DFT results

Al4PAs3 (Pmm2) / GFN1-xTB (tight binding) / GH 30.48 GPa / Hill Young's modulus EH 79.65 GPa / Voigt-Reuss-Hill Poisson ratio ν_VRH 0.306 / Vickers hardness predicted by an empirical model 4.603 GPa / aggregate compressional wave velocity VP 5.582 km s⁻¹ / isotropic aggregate VS 2.950 km s⁻¹